Computed values

Crystal  Symmetry  Case  Functional  Remark  Result
gas-phase reaction Mo(O)Et4 → Mo(O)HEt3 + C2H4  -  -  ωB97M-V  not checked against measurements  one-step enthalpic barrier at 298 K 94.1 kJ mol⁻¹; Δ‡G (one step, 298 K, 1 bar) 98 kJ mol⁻¹; Δ‡G (one step, 500 K, 1 bar) 101 kJ mol⁻¹; Δ‡G (one step, 700 K, 1 bar) 104 kJ mol⁻¹; STS − S_reactants at 298 K and 1 bar, single step -13 J/(mol K)
gas-phase dissociative electron attachment e⁻ + Y(EtCp)3 → Y(EtCp)2 + EtCp⁻  -  -  ωB97M-V//ωB97X-D3(BJ)  not checked against measurements  minimum energy thermochemically required for the reaction at 0 K 2.49 eV
orthorhombic Si2CN4  Aea2, #41  interstitial Mg (Mg_i)  r2SCAN with HSE06 band edges  a lower state may be missing; the carriers may be the host's own; the host's gap may be too narrow  (+/2+) CTL above the VBM 3.03 eV; (+/2+) CTL below the CBM 2.74 eV
Ge-N bond breaking by aqueous HF etchant on surface-oxidized Ge nitride (surface cluster model Ge(OH)3-NHGe(OH)3)  -  associative pathway, 3 additional explicit waters, etchant concentration 1 mol/L  ωB97M-V/SMD//B3LYP-D4  this method missed its lab check; the change with temperature is unreliable  maximum Gibbs energy rise from the reactants or any minimum to a later transition state at 80 °C 37.3 kJ mol⁻¹; log10 of the Eyring rate constant per bond (s⁻¹) at 80 °C and 1 M etchant 7.4
Si-substituted wurtzite ZnO (cation-site fraction 4.17%) with compensating cation vacancies (cation-site fraction 4.17%)  -  fully relaxed, single Zn44Si2O48 SQS  HSE06 hybrid DFT  not checked against measurements  a lattice parameter 3.241 Å; unit-cell edge c 5.208 Å
boron-doped amorphous silica (4 B per 15 Si, Si30B8O72 supercell)  -  reaction B-O + HF → B-F + H-O of one molecule with one B-O bond, final state of the reaction at a single representative bond with d(B–O) = 1.36 Å, ∠B–O–Si = 145°, attacked B bonded to 3 O, leaving O to 1 B + 1 Si  r2SCAN+rVV10  the glass is a bond-switching model; the attacked bond doesn't fully break  B···O separation of the attacked centre and the leaving atom 1.69 Å; distance between the attacked B and the F of the molecule 1.39 Å; F(molecule)–H(transferred) distance 2.42 Å; d(O_leaving–H_transferred) 0.98 Å
hydroxylated monoclinic HfO2(-111) surface (2.3 terminal OH/nm², 2.3 bridging OH/nm²)  -  Hf atom (in C12H27HfO3; bonded to 3 O, and to 2 O of the surface) of the adsorbed product of the step O-H* + Hf(OtBu)4 → O-Hf(OtBu)3* + tBuOH, at a coverage of 0.76/nm²  r2SCAN ΔSCF on r2SCAN+rVV10 geometries  not checked against measurements; the product may have lower forms; less sure for a transition metal in a compound  core-level Hf 4f7/2 binding-energy shift (relative to Hf bonded to 4 O in gaseous Hf(OtBu)4) 0.29 eV; initial-state part of the Hf 4f7/2 shift (relative to Hf bonded to 4 O in gaseous Hf(OtBu)4) 1.32 eV; final-state (screening) part of the Hf 4f7/2 shift (relative to Hf bonded to 4 O in gaseous Hf(OtBu)4) -1.03 eV
one Y atom on free-standing monolayer h-BN with a four-atom hole (one N and its three neighbours) whose 6 rim atoms are replaced by O  -  at the transition state for passing through  r2SCAN+rVV10  -  distance from the sheet's mid-plane 0.07 Å; QTAIM charge of Y 1.33 e; Hirshfeld-partitioned spin magnetization on Y 0.26 Bohr magnetons; net spin magnetization 1 Bohr magnetons; nearest-neighbor Y–O distance 2.37 Å; nearest-neighbor Y–B distance 2.84 Å